DFT results

Crystal; System; Theory; Remark; Additional specific resistance due to the solute [fΩ m²]; Resistance–area product (RA) [fΩ m²]; R̄ [%]; Areal Landauer conductance [×10¹⁵ S/m²]
Sn at the Σ3 (112)[1-10] symmetric tilt grain boundary in fcc Rh; substituting for Rh, 2.83 solute atoms per nm²; r²SCAN + Landauer transport; "this method missed its lab check on pure metals' clean boundaries; may not be converged"; 0.126; 0.494; 53.3; 1.080
Mg at the Σ3 (112)[1-10] coherent twin boundary in bcc W; dopant on W site, 8.13 dopant atoms/nm²; r²SCAN + Landauer transport; "this method missed its lab check on pure metals' clean boundaries; the functionals differ widely on the added resistance; may not be converged"; 0.629; 1.62; 57.6; 0.3547